r2SCAN+rVV10 run on tetragonal BePdNi in P4/nmm finished: G = 83 GPa, tensile modulus = 218 GPa
r2SCAN+U+rVV10 run on garnet Fe₅Tm₃O₁₂ finished: G = 79 GPa, tensile modulus = 207 GPa
r2SCAN run on orthorhombic VPaO₅ in Pnma finished: G = 25 GPa, tensile modulus = 59 GPa
r2SCAN run on monoclinic PdHf₃Ge₃ in C2/m finished: G = 63 GPa, tensile modulus = 165 GPa
r2SCAN run on rhombohedral BePd₂Li₂ in R3̄m finished: G = 30 GPa, tensile modulus = 81 GPa
r2SCAN+U run on trilayer nickelate Ni₃La₄O₈ finished: G = 60 GPa, tensile modulus = 159 GPa
r2SCAN run on monoclinic NiCo₃Ge₄ in Pm finished: G = 90 GPa, tensile modulus = 225 GPa
r2SCAN+rVV10 run on BiAs in R3m finished: G = 26 GPa, tensile modulus = 66 GPa
r2SCAN run on monoclinic BiGaZr₃N₂ in P2₁/m finished: G = 66 GPa, tensile modulus = 169 GPa
r2SCAN run on tetragonal AlMn₉ in P4/m finished: G = 61 GPa, tensile modulus = 146 GPa
r2SCAN+rVV10 run on monoclinic C₂H₆ON₂ in P2₁/c finished: G = 9 GPa, tensile modulus = 23 GPa
r2SCAN run on Ag3S2O7 in P-1 finished: G = 11 GPa, tensile modulus = 28 GPa